At the r²SCAN on HSE06 geometries level, a germanium–carbon defect pair (Ge_Si–C_i) in Si (charge -1, spin 1/2, about Cs symmetry, nucleus: Si with 1 C at 1.80 Å, 2 Si at 2.32 Å and 1 Ge at 2.47 Å, 3.02 Å from the atom with the most spin) shows a net unpaired spin inside the atomic Voronoi polyhedron of 0.016 electrons.

According to DD-PBE0 on HSE06 geometries, a lanthanum–hydrogen defect pair (La_Hf–H_i) in monoclinic HfO2 [P2_1/c, monoclinic] (charge +1, spin 1/2, about C1 symmetry, nucleus: La with 7 O at 2.28 to 2.45 Å and 1 H at 2.85 Å, part of the defect, 2.34 Å from the atom with the most spin) has a net unpaired spin inside the atomic Voronoi polyhedron of 0.025 electrons.

According to PBEsol on HSE06 geometries, a vacancy of O next to a vacancy of O in hexagonal La2O3 [P-3m1] (charge -2, spin 1, on the O site with 6 La at a mean 2.73 Å and the O site with 4 La at a mean 2.39 Å, about Cs symmetry, nucleus: La with 6 O at 2.41 to 3.05 Å, with the most spin) has a net unpaired spin inside the atomic Voronoi polyhedron of 0.417 electrons.

At the PBEsol on HSE06 geometries level, a carbon–nitrogen defect pair (C_O–N_O) in quartz (SiO2) [P3_221, trigonal] (charge 0, spin 1/2, about C1 symmetry, nucleus: Si with 3 O at 1.61 to 1.63 Å and 1 N at 1.76 Å, 2.94 Å from the atom with the most spin) shows a net unpaired spin inside the atomic Voronoi polyhedron of 0.018 electrons.

At the r²SCAN on HSE06 geometries level, a platinum interstitial (Pt_i) in beta-Si3N4 [P6_3/m, hexagonal] (charge +1, spin 1/2, about Ci symmetry, nucleus: Pt with 6 N at 2.40 to 2.67 Å, part of the defect and with the most spin) shows a net unpaired spin inside the atomic Voronoi polyhedron of 0.675 electrons.

According to DD-PBE0 on HSE06 geometries, an iron interstitial (Fe_i) in 4H-SiC (4H polytype, charge +1, spin 3/2, about C3v symmetry, nucleus: Si with 4 C at 1.86 to 1.94 Å and 1 Fe at 2.48 Å, 2.48 Å from the atom with the most spin, mean of 3 alike) has a net unpaired spin inside the atomic Voronoi polyhedron of 0.004 electrons.

At the DD-PBE0 on HSE06 geometries level, rhenium replacing gallium (Re_Ga) in InGaZnO4 [P2/m, monoclinic] (Ga and Zn ordered in rows, charge +3, spin 1/2, about Cs symmetry, nucleus: Re with 5 O at 1.79 to 2.08 Å, part of the defect and with the most spin) shows a net unpaired spin inside the atomic Voronoi polyhedron of 0.680 electrons.

According to PBEsol on HSE06 geometries, a boron–hydrogen defect pair (B_Ge–H_i) in zinc-blende SiGe (an ordered alloy, charge -1, spin 1/2, about C3v symmetry, nucleus: Si with 1 H at 1.75 Å and 3 Ge at 2.37 Å, with the most spin) (remark: this charge is never the stable one; probably depends on the cell's size) has a net unpaired spin inside the atomic Voronoi polyhedron of 0.165 electrons.

At the r²SCAN on HSE06 geometries level, an oxygen vacancy (V_O) in cubic Y2O3 (charge -1, spin 1/2, about C1 symmetry, nucleus: Y with 5 O at 2.23 to 2.33 Å, 3.55 Å from the atom with the most spin) shows a net unpaired spin inside the atomic Voronoi polyhedron of -0.037 electrons.